First-principles data

When a Re atom occupying a Hf lattice site (Re_Hf) in monoclinic HfO2 (net spin 2 μB at charge -1 and 3 μB at charge -2) is calculated with HSE06 (remark: a lower electronic state was found; one charge is never the lowest (negative U); the spin is unsure; from an extrapolated curve; such values missed their lab check), the ΔE_rel at q = -2, initial geometry q = -1 is 3.03 eV.